Calculated properties

ordered Sn₁.₅Si₁.₅Pb (space group P3m1), at p = 2 GPa | MS-B86bl | computed band gap: 0.0 eV
Cd₄ZnSeTe₄ (space group Cm) | HSE06 | computed band gap: 1.6 eV